Computed values

At the LDA level, Cs2NaScH6 (space group Fm-3m) shows a conduction-band effective mass of 0.78 m_e.
According to r2SCAN+rVV10, Sn2STeSe2 (space group Cm) has a conduction-band effective mass of 0.47 m_e.
According to r²SCAN, Na$_{2}$RbP (space group Pmmn, No. 59) has a conduction-band effective mass of 0.15 m_e.
According to HSE06, Ca$_{2}$CdMgO$_{4}$ (space group R3m, No. 160) has a conduction-band effective mass of 0.39 m_e.
At the PBEsol+D3 level, AlZnAsSe (space group R3m, No. 160) shows a conduction-band effective mass of 0.12 m_e.
At the SOGGA11 level, SnMg$_{2}$GeP$_{4}$ (space group I$\bar{4}$, No. 82) shows a conduction-band effective mass of 0.43 m_e.
According to LDA, GeS$_{2}$O$_{8}$ (space group C2/m, No. 12) has a conduction-band effective mass of 0.81 m_e.
At the GGA-PBEsol level, Bi$_{2}$RbAgS$_{4}$ (space group C2, No. 5) shows a conduction-band effective mass of 0.29 m_e.
According to GGA-PBEsol, KCaIrH6 (space group F-43m) has a conduction-band effective mass of 0.57 m_e.
According to r²SCAN, TiHfN$_{2}$O (space group I4mm, No. 107) (remark: doubtful) has a conduction-band effective mass of 0.37 m_e.
According to GLLB-SC, MgTiRhAl (space group F-43m) has a conduction-band effective mass of 1.12 m_e.
According to GGA-PBEsol, AuBa$_{2}$N (space group R$\bar{3}$m, No. 166) has a conduction-band effective mass of 0.20 m_e.